Simulation summary

Mg<sub>4</sub>PtCu<sub>3</sub> in P4/mmm | DFT (LDA) | volume 14 Å³ per atom